First-principles data

La$_{2}$(CN$_{2}$)$_{3}$ (R$\bar{3}$c) by DFT-r2SCAN => cell volume per atom 19.4 Å³ per atom